Task: estimate the r²SCAN result for tetragonal S4N2 (tetrasulfur dinitride) (#102).
Answer: ρ_calc 2.05 g/cm^3, ΔE vs. competing phases 457 meV per atom and energy of cohesion 3.11 eV per atom
In experiments on S4N2 (phase not stated), the density is 2.21 g/cm³.

Task: estimate the r²SCAN result for the (103) surface of Ti3C (Immm).
Answer: surface energy per unit area 2.0 J m-2

Q: What does r2SCAN+rVV10 give for ScPS4 (P-1)?
A: The net magnetic moment μ is 0.0 μB per atom.

Q: What does r2SCAN+rVV10 give for In4As3Te (I-42m)?
A: The mean atomic volume is 31 A^3/atom.

Task: estimate the r2SCAN+rVV10 result for rhombohedral CuNbF6(11-20) surface (#148).
Answer: surface energy per unit area 0.3 J m-2

Q: What does derived from r2SCAN and from diffusion Monte Carlo on cohesion (with LDA's fixed nodes) give for MgO (magnesium oxide)?
A: The E_coh/V (DMC) is 0.549 eV/Å³.

Task: estimate the HSE result for orthorhombic LiPbCl3 (#63).
Answer: calculated minimum direct energy gap 4.90 eV

Task: estimate the HSE result for trigonal KSbTeO6 (#163).
Answer: calculated band gap E_g 4.6 eV

Task: estimate the r²SCAN result for orthorhombic Dy3Co6Sn5 (#71).
Answer: enthalpy of formation -0.3 eV per atom

Task: estimate the r²SCAN result for cubic MnGa4(110) surface (#229).
Answer: surface energy per unit area 1.3 J m-2

Task: estimate the r²SCAN result for monoclinic Hf2Co3Ni4 (#12).
Answer: enthalpy of formation -0.4 eV per atom

Task: estimate the r²SCAN result for tetragonal Ti2Zn2In (#139).
Answer: modulus of rigidity (G) 68 GPa and E-modulus 167 GPa

Task: estimate the r²SCAN result for cubic TiVW2 (#225).
Answer: ρ_calc 12.84 g/cm^3, ΔE vs. competing phases 111 meV per atom, energy of cohesion 6.28 eV per atom and density of states at the Fermi energy 1.14 per eV per atom

Q: What does PBEsol+DMFT at 600 K with a fixed double counting give for rhombohedral NbNiRh2 (#166) (double counting: fixed, kelvin: 600)?
A: The magnetic-ion character at the poorer band edge in DMFT, set to 0 if gapless or if a wide band determines the gap is 0.00 %.

Task: estimate the r²SCAN result for the (11-21) surface of NbFeB (P-62m).
Answer: surface energy per unit area 3.1 J m-2

Task: estimate the RPBE result for tetragonal Rh4Zn3As(100) surface (#123) (remark: on the RhZn side of (100), nearest to Rh).
Answer: RPBE activation energy for H2 dissociation from the gas phase 0.07 eV

Q: What does r²SCAN give for SrH(OH) (P21/m)?
A: The modulus of rigidity (G) is 20 GPa and the E-modulus is 50 GPa.

Task: estimate the r²SCAN result for ScZr2N3 (Immm).
Answer: modulus of rigidity (G) 173 GPa and E-modulus 420 GPa

Q: What does GGA-PBEsol give for La3Ge (P42/n)?
A: The modulus of rigidity (G) is 18 GPa and the E-modulus is 48 GPa.

Task: estimate the r2SCAN+U result for monoclinic MnP4O11 (#14).
Answer: modulus of rigidity (G) 26 GPa and E-modulus 64 GPa

Task: estimate the r2SCAN+U result for triclinic Fe9O10 (#2).
Answer: enthalpy of formation -1.5 eV per atom

Task: estimate the r²SCAN result for tetragonal Ta4NiGa(112) surface (#124) (no spin).
Answer: surface energy per unit area 2.7 J m-2

Task: estimate the r²SCAN result for BaGdPd2P2 (P63/mmc) (remark: the magnetic order is undecided).
Answer: maximum local magnetic moment 7.04 μ_B, net magnetization 0.00 T, absolute value of the spin polarization at E_F 0.00 % and energy by which FM order is favored over the best competing order -2 meV per magnetic atom

Task: estimate the r²SCAN result for trigonal Ba2MgH6 (#164).
Answer: bulk modulus B_0 40 GPa